As measured, Sn (β-Sn, I41/amd) has a highest zone-centre phonon of 132.5 cm⁻¹ (Γ5 mode, neutron scattering). DFT-PBEsol gives Sn [P63/mmc] (remark: without LO-TO splitting) a highest Γ-point phonon frequency of 188 1/cm.